Calculated properties

Crystal & Functional & Remark & Result \\
\hline
β-Lu$_{2}$Si$_{2}$O$_{7}$(110) on monoclinic Sc$_{2}$Si$_{2}$O$_{7}$(110) & r²SCAN+rVV10 & - & work of separation 2.55 J/m²; shortest distance across 2.10 Å; interface dipole -0.160 eV \\
Sc(0001) deposited on C-terminated Ti$_{3}$AlC(111) (antiperovskite type) & r²SCAN+rVV10 & - & work of separation 4.11 J/m²; work of adhesion (at most twice the metal's surface energy) 3.00 J/m²; contact angle 0 degrees; spacing 1.27 Å \\
C15 ZrW$_{2}$(110) on cubic GeTe(110) & r²SCAN+rVV10 & this method failed a lab check: work of separation & work of separation 3.05 J/m² \\
rhombohedral RbErS$_{2}$(10$\bar{1}$1) on cubic Si(100) & r²SCAN+rVV10 & - & work of separation 0.949 J/m²; shortest distance across 2.21 Å; interface dipole -2.40 eV \\
orthorhombic GeAsSe(001) on rhombohedral Ga$_{2}$O$_{3}$(01$\bar{1}$2) & r²SCAN+rVV10 & - & work of separation 0.527 J/m²; shortest distance across 2.74 Å; interface dipole -0.936 eV \\
hexagonal CrSb(10$\bar{1}$0) on fcc Al(100) & r²SCAN+rVV10 & - & work of separation 1.36 J/m²; shortest distance across 2.61 Å; contact potential 0.636 eV \\
rutile CoF$_{2}$(100) on hexagonal Si$_{3}$N$_{4}$(10$\bar{1}$0) & r²SCAN+rVV10 & - & work of separation 2.29 J/m²; shortest distance across 1.57 Å; interface dipole 0.814 eV \\
bcc Li(100) on rock-salt ThSe(100) & r²SCAN+rVV10 & - & work of separation 0.713 J/m²; shortest distance across 2.41 Å; contact potential 0.335 eV \\
CsCl-type YbPd(110) on orthorhombic P$_{2}$O$_{5}$(100) & r²SCAN+rVV10 & this method failed a lab check: work of separation & work of separation 0.395 J/m² \\
pyrochlore La$_{2}$Sn$_{2}$O$_{7}$(100) on CdSb-type ZnAs(100) & r²SCAN+rVV10 & - & work of separation 0.918 J/m²; shortest distance across 1.93 Å; interface dipole -0.0154 eV \\
fcc Au(100) on cubic CsF(100) & r²SCAN+rVV10 & this method failed a lab check: work of separation & work of separation 0.334 J/m² \\
Au(111) on AlF3(01−12) (rhombohedral trifluoride structure) & r²SCAN+rVV10 & this method failed a lab check: a work of adhesion's change between two substrates & work of separation 0.290 J/m²; work of adhesion (at most twice the metal's surface energy) 0.295 J/m²; contact angle 139 degrees \\
hexagonal MoTe$_{2}$(0001) on cubic K$_{2}$Pt(111) & r²SCAN+rVV10 & - & work of separation 0.293 J/m²; shortest distance across 3.42 Å; interface dipole 1.43 eV \\
monoclinic As$_{2}$Se$_{3}$(010) on β-KBiS$_{2}$(10$\bar{1}$4) & r²SCAN+rVV10 & - & work of separation 0.364 J/m²; shortest distance across 3.18 Å; interface dipole 0.566 eV \\
P63/mmc Cr2AlC(0001) on Im-3m Mo(111) & r²SCAN+rVV10 & - & work of separation 4.59 J/m²; shortest distance across 2.25 Å; contact potential 0.647 eV \\
P63mc CdSe(0001)A on R-3m Sb2Te3(0001) & r²SCAN+rVV10 & - & work of separation 0.357 J/m²; shortest distance across 3.20 Å; interface dipole 0.450 eV \\
Fm-3m MgO(100) on F-43m BAs(100) & r²SCAN+rVV10 & - & work of separation 1.10 J/m²; shortest distance across 1.53 Å; interface dipole -2.70 eV \\
cubic Ge(110) on orthorhombic Pb$_{2}$OClF(010), fit 2 & r²SCAN+rVV10 & - & work of separation 0.570 J/m²; shortest distance across 2.38 Å; interface dipole -0.198 eV \\
fcc Ag(110) on C-type Pr$_{2}$O$_{3}$(110) & r²SCAN+rVV10 & this method failed a lab check: work of separation & work of separation 1.14 J/m² \\
orthorhombic NdRhO$_{3}$(100) on tetragonal MgF$_{2}$(100) & r²SCAN+rVV10 & - & work of separation 1.58 J/m²; shortest distance across 1.98 Å; interface dipole -1.30 eV \\
rhombohedral Al$_{4}$C$_{3}$(0001) on orthorhombic Ca$_{2}$Si(100) & r²SCAN+rVV10 & - & work of separation 0.728 J/m²; shortest distance across 2.68 Å; interface dipole 0.481 eV \\
cubic PbS(111) on trigonal BaMg$_{2}$Sb$_{2}$(0001) & r²SCAN+rVV10 & - & work of separation 0.506 J/m²; shortest distance across 2.54 Å; interface dipole -0.249 eV \\
I4/mmm Ba3In2O6(001) on Fm-3m SrS(100), fit 2 & r²SCAN+rVV10 & - & work of separation 0.553 J/m²; shortest distance across 2.63 Å; interface dipole -0.761 eV \\
fcc Ag(110) on orthorhombic Sc$_{2}$Te$_{3}$(001) & r²SCAN+rVV10 & this method failed a lab check: work of separation & work of separation 1.07 J/m² \\
β-BeO$_{2}$H$_{2}$(011) on rhombohedral Sr$_{3}$P$_{2}$O$_{8}$(0001) & r²SCAN+rVV10 & - & work of separation 0.523 J/m²; shortest distance across 1.71 Å; interface dipole 0.846 eV \\
orthorhombic NiGe(011) on trigonal CaMg$_{2}$N$_{2}$(10$\bar{1}$1) & r²SCAN+rVV10 & this method failed a lab check: work of separation & work of separation 1.37 J/m² \\
P63/mmc Co(0001) on Pm-3m MgAu(110) & r²SCAN+rVV10 & - & work of separation 2.67 J/m²; shortest distance across 2.53 Å; contact potential 0.776 eV \\
cubic RuS$_{2}$(100) on tetragonal HfO$_{2}$(001) & r²SCAN+rVV10 & - & work of separation 0.831 J/m²; shortest distance across 2.22 Å; interface dipole -0.530 eV \\
Ag(111) on SnO2(110) (rutile structure) & r²SCAN+rVV10 & this method failed a lab check: a work of adhesion's change between two substrates & work of separation 1.28 J/m²; work of adhesion (at most twice the metal's surface energy) 1.28 J/m²; contact angle 88.2 degrees \\
tetragonal LaOBr(001) on cubic ScAuSn(100) & r²SCAN+rVV10 & - & work of separation 0.288 J/m²; shortest distance across 3.09 Å; interface dipole -0.395 eV \\
monoclinic Al$_{2}$O$_{3}$(100) on orthorhombic GeS(100) & r²SCAN+rVV10 & - & work of separation 0.410 J/m²; shortest distance across 3.04 Å; interface dipole 0.0537 eV \\
orthorhombic Sb$_{2}$Se$_{3}$(100) on orthorhombic AlInN$_{2}$(100) [wurtzite (11-20)] & r²SCAN+rVV10 & - & work of separation 1.01 J/m²; shortest distance across 2.14 Å; interface dipole 0.160 eV \\